1. hexagonal intermetallic Mg2CoAl (P6_3/mmc, no. 194), lattice parameters set to Mg2PtAl values: DFT-LDA D(E) averaged from about 0.2 eV below to about 0.2 eV above EF 0.839 states/eV per atom
2. tetragonal cadmium zinc oxide CdZnO2 (I4_1/amd, no. 141): DFT-LDA D(E) averaged from about 0.2 eV below to about 0.2 eV above EF 0.107 states/eV per atom
3. orthorhombic vanadium aluminum boride V4AlB5 (Amm2, no. 38), at 4.5 gigapascals: LDA (VWN) D(E) averaged from about 0.2 eV below to about 0.2 eV above EF 0.463 states/eV per atom
4. CaLaSeS (P4mm): r2SCAN+SOC D(E) averaged from about 0.2 eV below to about 0.2 eV above EF 0.302 states/eV per atom
5. cubic intermetallic Ti2MoRh (Fm-3m, no. 225), lattice parameters set to Ti2MoCo values: LAK D(E) averaged from about 0.2 eV below to about 0.2 eV above EF 0.822 states/eV per atom, mean Fermi velocity ⟨vF⟩ 3.920 10⁵ m/s
6. cubic NbTaPbBaO6 (F-43m, no. 216): DFT-LDA D(E) averaged from about 0.2 eV below to about 0.2 eV above EF 0.304 states/eV per atom
7. Mo2RhPt (Cmmm), +2.25% shear strain between [100] and [010]: GGA-PBEsol D(E) averaged from about 0.2 eV below to about 0.2 eV above EF 0.755 states/eV per atom, mean Fermi velocity ⟨vF⟩ 4.511 10⁵ m/s, strain energy per atom 4.760 meV per atom, shear stress σs 4.653 GPa
8. SrMnPb (P4/nmm), on the lattice of SrMnGe: PBEsol+SOC D(E) averaged from about 0.2 eV below to about 0.2 eV above EF 0.903 states/eV per atom, largest local magnetic moment (spin contribution) 2.742 μB, magnitude of the largest atomic orbital magnetic moment 0.031 μB
9. tetragonal In2Cu2Rh4BC (I4/mmm, no. 139): GGA-PBEsol D(E) averaged from about 0.2 eV below to about 0.2 eV above EF 0.326 states/eV per atom
10. trigonal titanium lead oxide Ti6Pb2O (P-3m1, no. 164): r²SCAN D(E) averaged from about 0.2 eV below to about 0.2 eV above EF 0.853 states/eV per atom
11. rhombohedral indium cadmium antimonide InCdSb (R3m, no. 160): GGA-PBEsol D(E) averaged from about 0.2 eV below to about 0.2 eV above EF 0.442 states/eV per atom
12. tetragonal CSi4 (I-4m2, no. 119): DFT-LDA D(E) averaged from about 0.2 eV below to about 0.2 eV above EF 0.094 states/eV per atom
13. V5Se4 (I4/m), +2.25% biaxial strain in the (001) plane, other dimensions held: MVS (remark: doubtful: the average over energy may be far from the value at the Fermi level itself, and can even change the other way) D(E) averaged from about 0.2 eV below to about 0.2 eV above EF 0.760 states/eV per atom
14. HgS (Pm-3m): mBEEF D(E) averaged from about 0.2 eV below to about 0.2 eV above EF 1.003 states/eV per atom, mean Fermi velocity ⟨vF⟩ 3.937 10⁵ m/s
15. Pb2PdO3 (Immm): GGA-PBEsol D(E) averaged from about 0.2 eV below to about 0.2 eV above EF 0.146 states/eV per atom, modulus of rigidity (Hill average) 31.71 GPa, VRH Young's modulus 86.53 GPa, νH 0.365, polycrystalline longitudinal sound velocity 3.889 km s⁻¹, aggregate shear-wave velocity VS 1.795 km s⁻¹
16. Mo3Co2Cu3 (R32), on the lattice of Mo3Ir2Cu3: vdW-DF2 D(E) averaged from about 0.2 eV below to about 0.2 eV above EF 0.855 states/eV per atom, spin polarization P close to the Fermi level -4.42 %, largest local magnetic moment (spin contribution) 0.653 μB